* Ni5O8 [R-3m, No. 166]: r2SCAN+U density 5.25 g/cm³, energy above competing phases 59 meV/atom
* Ca3V2O8 [C2/m, No. 12]: DFT (r2SCAN) volume 12.9 Å³ per atom
* jadeite (NaAlSi2O6): hybrid DFT (HSE06) theoretical band gap 7.43 eV
* MgV3O7 [Pnma, No. 62]: r2SCAN+U (remark: the magnetic order is undecided) largest atomic moment 0.72 μB, magnetisation 0.00 T, lead of parallel spins over the best other order 0.0 meV per magnetic atom
* Sm2Co2Ga [Immm, No. 71]: DFT (PBEsol) (remark: 4f moments left out) magnetic moment 0.00 μB per atom
* Fe11Ti5O24 [P1, No. 1]: the RPA on the spins' coupling (on r2SCAN+U's orbitals) lead of parallel spins by the RPA -95 meV per magnetic atom
* KBaBr3 [R-3, No. 148]: hybrid DFT (HSE06) theoretical least direct gap 5.72 eV
* PrFeO3 [Pnma]: r2SCAN+U (remark: 4f moments left out) largest atomic moment 3.93 μB, magnetisation 0.00 T, lead of parallel spins over the best other order -234 meV per magnetic atom; vs measured: saturation magnetisation 0.0071 T (weak ferromagnetism of canted antiferromagnet)
* AgCuGa2Se4 [I-42m, No. 121]: hybrid DFT (HSE06) theoretical least direct gap 0.83 eV, density 5.52 g/cm³, energy above competing phases 32 meV/atom
* fluoro-tremolite Ca2Mg5Si8O22F2 (110) surface: DFT (r2SCAN) surface energy 0.88 J/m²
* Fe2Ge (11-20) surface [P-3m1, No. 164]: DFT (r2SCAN) work function 4.64 eV
* ordered Sr0.5Ca0.5O (001) surface [P4/mmm, No. 123]: DFT (r2SCAN) surface energy 0.67 J/m²
* Sr2P2Se6 [P2_1/c, No. 14]: hybrid DFT (HSE06) theoretical least direct gap 3.20 eV
* LiSi3P3 [Pbam, No. 55], light: 520, lifetime: 1, gap: HSE06, bands: semilocal: AMSET (on r2SCAN's bands) mobility of electrons in the cell 73.3 cm²/(V s), mobility of holes in the cell 23.5 cm²/(V s)
* FeCo4Ga5 [P4/mmm, No. 123]: DFT (r2SCAN) density 8.93 g/cm³, energy above competing phases 75 meV/atom, cohesive energy 3.92 eV/atom, states at Fermi level 0.23 per eV per atom
* UMg3Ni8 [R3m, No. 160], without spin polarization: DFT (r2SCAN) volume 13.2 Å³ per atom